Computed values

* monoclinic Ag2Sn3Se8 (C2/m), (110)-oriented surface, 13.0 Å thick film: PET-MAD-S 1.6 (machine-learned potential) γ_surf 0.06 J/m2
* hexagonal CrNi5 (P-62m), Al_Ni (next to 3 Cr and 9 Ni), substituted fraction x = 1/30: BEEF-vdW D(E) averaged from about 0.4 eV below to about 0.4 eV above EF 1.555 states/eV per atom, DOS spin polarization near EF 18.73 %, net spin magnetic moment per cell 15.05 μB, maximum spin magnetic moment on a single atom 1.781 μB
* trigonal SrCu2Se2 (P-3m1), (11-20)-oriented surface, 4.1 Å thick film: N12 (remark: doubtful: it includes the strain energy of another functional's geometry) γ_surf 0.25 J/m2
* monoclinic Zr2SOH2Br2 (Pm): HSE06+D3 volume per atom 17.3 Å^3/atom
* stannite-type copper zinc germanium selenide, Hf_Cu, substituted fraction x = 1/8: DFT (r2SCAN) substitution energy 0.04 eV
* orthorhombic CrIr5 (Amm2), neutral V_Cr, Cr-rich case, periodic cell with 36 atoms: DFT (r2SCAN) energy of formation 2.27 eV
* monoclinic copper cadmium germanium selenide (Cu2CdGeSe4) (Pc), Al_Cd, substituted fraction x = 1/4: hybrid DFT (HSE06) (remark: doubtful) theoretical widest DOS gap near the Fermi level EF 0.855 eV [experiment: undoped Cu2CdGeSe4 (α, stannite type, I-42m): band gap 1.2 eV]
* trigonal NbMo3Fe8 (P3m1), Ni_Fe (site 4 of 4), substituted fraction x = 1/24: DFT (PBEsol) (remark: doubtful) substitution energy 0.19 eV
* tetragonal Mn3Co4Si (I4/mmm): PBEsol+DMFT largest long-lived d-shell local moment in the paramagnetic state 3.353 μB, largest instantaneous d-shell magnetic moment 3.552 μB
* hexagonal Hf2GeN (P6_3/mmc), (11-20)-oriented surface, 4.8 Å thick film: DFT (r2SCAN) nearest-neighbor distance averaged over all atoms 2.269 angstrom, height difference between the highest and lowest nuclei in the film 3.150 angstrom, smallest interatomic separation 2.068 angstrom
* Ni6InSn (P-6m2): RPA@r2SCAN ΔEf -0.16 eV per atom
* hexagonal ScPt3Al2 (P6_3/mmc), (10-10)-oriented surface, 11.1 Å thick film: GAM D(E) averaged from about 0.2 eV below to about 0.2 eV above EF 0.549 states/eV per atom
* Ni3Cu (R-3m): DFT (PBEsol) D(E) averaged from about 0.2 eV below to about 0.2 eV above EF 1.376 states/eV per atom, ⟨vF⟩ 2.483 10⁵ m/s, DOS spin polarization near EF -71.64 %, maximum spin magnetic moment on a single atom 0.630 μB
* tetragonal TiAu2Cu (P4/mmm), (110)-oriented surface, 8.4 Å thick film: DFT (r2SCAN) D(E) averaged from about 0.2 eV below to about 0.2 eV above EF 0.557 states/eV per atom, DOS spin polarization near EF 19.88 %, maximum spin magnetic moment on a single atom 1.069 μB
* CaGeO3 perovskite (Pnma), V substituting for Ge, 1 in 8: r2SCAN-L net spin magnetic moment per cell 1 μB, maximum spin magnetic moment on a single atom 0.921 μB
* monoclinic Y2ScZr3N6 (C2/m), (010)-oriented surface, 14.7 Å thick film: hybrid DFT (HSE06) workfunction 2.74 eV
* Ca3Cu2Ni2As4 (P-3m1), La substituting for Ca (next to 6 As and 6 Cu), 1 in 9: SevenNet-0 (machine-learned potential) substitution energy -0.79 eV
* Fe2CoAl (F-43m), (110) surface, 8.0 Å film: HISS theoretical band gap 0.00 eV
* monoclinic Ca3Zn8In3 (C2/m), neutral V_In (12-fold site), 28-atom host supercell: hybrid DFT (HSE06) D(E) averaged from about 0.4 eV below to about 0.4 eV above EF 0.370 states/eV per atom
* Zr4Sn4Fe2CoNi (P4): PET-OMat-S (machine-learned potential) Hill-averaged shear modulus GH 60.91 GPa, E_Hill 154.6 GPa, highest Γ-point phonon frequency of the simulation cell 274.2 cm^-1, ΔE_mix vs. P4212 Zr2Sn2FeCo and P4212 Zr2Sn2FeNi -0.287 meV atom⁻¹, Poisson's ratio (Hill) 0.269, speed of sound (longitudinal, polycrystalline) 4.862 km s⁻¹
* HfZrNi4 (F-43m), neutral Ni vacancy, 24-atom cell, from the pure elements: MS-B86bl (remark: doubtful: it includes the strain energy of another functional's geometry) energy of formation 2.70 eV
* tetragonal Al2TeSe4 (I4/m): DFT-LDA volume per atom 24.1 Å^3/atom
* tetragonal NbPd4 (I4/m), (100)-oriented surface, 12.5 Å thick film: DFT-LDA workfunction 4.81 eV
* Cd2ZnWO6 (P21/c), (010) surface, 11.0 Å film: HSE12 theoretical smallest valence-to-conduction band gap at the same k-point 4.285 eV